Calculated properties

Crystal  Space group  System  Functional  Remark  Result
pristine Rh(111)  -  ordered monolayer of the carboxylic acid C3H6O2 (R-COOH → RCOO* + ½ H2, R = ethyl), 5.36 molecules per nm², 1 per cell  rev-vdW-DF2  -  mean number of bonds to the surface 2 per molecule; mean bond length from the molecule's O to the surface's Rh 2.08 Å
diamond cubic Si  Fd-3m  Ta_Si, charge +1, Ta relaxed off the site  PBEsol (partly with r²SCAN force constants) + T-matrix  not checked against measurements; from a small supercell, whose images affect the defect strongly  lowest resonant phonon-scattering frequency (sharp or broad, from the scattering phase shifts) 2.2 THz
gaseous Sc(MeCp)2I  -  -  ωB97X-D3(BJ)  -  dipole moment 4.06 D
pseudomorphic Si0.75Ge0.25 on Si(001)  -  Si atom (bonded to 3 Si at 2.36 to 2.43 Å; 2.1 Å from the defect's centre; 7.5 Å into the Si from the other interface) at a Si vacancy (charge -2; 7.5 Å into the Si from the interface) in a stack  PBEsol ΔSCF on HSE06 geometries  atoms' shifts narrowly missed their lab check; one small model of the interface; the frozen core made Si's shifts 12% too large in test molecules  core-level Si 2p binding-energy shift (relative to the same atom without the defect) -0.80 eV; initial-state part of the Si 2p shift (relative to the same atom without the defect) -0.61 eV; final-state (screening) part of the Si 2p shift (relative to the same atom without the defect) -0.19 eV